DFT results

compound & space group & case & theory & remark & result \\
\hline
(10-1) La2IrAgZn surface & P21/m & LaAg-terminated, with La beneath & r²SCAN & - & γ_surf 0.68 J/m2 \\
Sr3WO6 & P21/c & O vacancy, site 4e at 0.39 0.05 0.28 & r2SCAN with HSE06 band edges & further charges may be stable; From another starting structure this defect rearranged the whole cell, so a lower form exists, its energies are upper limits, and its levels may be wrong & spectral width of the emission at T = 300 K (h⁺ capture, initial q = +1) 0.70 eV \\
(001) strontium zirconium selenide surface & Pnma & Se-terminated, with Sr beneath & r2SCAN+rVV10 & - & directionally averaged tensile surface stress -0.2 N/m \\
cubic indium oxide & - & C on the O site next to an O-site vacancy (C_{O}–V_{O}) & PBE0 & C_O–v_O(+6) may not be converged; the host may rearrange around C_O–v_O(+4) & ε(6+/4+) − E_v 1.89 eV \\
Ti3SiN2 & P63/mmc & single magnesium impurity atom & r²SCAN & it replaces Ti & dissolution energy at saturation 0.30 eV; volume change 0.3 Å³ per solute atom \\
Ag2VO2(AsO4) & P-1 & O interstitial (O_{i}) & r2SCAN with HSE06 band edges & - & unpaired electron count at charge +1 1; unpaired electron count at charge 0 0.00; unpaired electron count at charge -1 1; unpaired electron count at charge -2 0.00 \\
α-alumina & - & Ge on the Al site next to Hf on the Al site (Ge_{Al}–Hf_{Al}) & HSE & shallow levels aren't counted & highest stable q 2 e \\
(20-1) Ca3Zn4In2 surface & C2/m & terminated by half a layer of Ca, with Zn beneath & r²SCAN & - & work function 2.80 eV \\
(Ga0.625Sc0.375)2O3 & C2/m & randomly mixed alloy & r²SCAN & - & enthalpy of formation -2.67 eV/atom \\
(100) glycine silver nitrate surface & P21/c & terminated by H (out of CH2), with H, H, C, N, O, CH (out of CH2) and H beneath, from the bulk band edges & r2SCAN+rVV10 & - & conduction band minimum below the vacuum level 1.91 eV \\
K6Si2O7 & P21/c & Cl on the O site (Cl_{O}), crystallographic site 4e, x/a = 0.43, y/b = 0.66, z/c = 0.63 & r2SCAN with HSE06 band edges & - & ε(1+/0) − E_v 4.09 eV; E_c − ε(1+/0) 1.16 eV; ε(0/1-) − E_v 4.38 eV; E_c − ε(0/1-) 0.87 eV \\
Tb3ONSe2 & C2/m & H interstitial (H_{i}) & HSE & 4f levels left out & ε(1+/1-) − E_v 2.18 eV; E_c − ε(1+/1-) 0.75 eV \\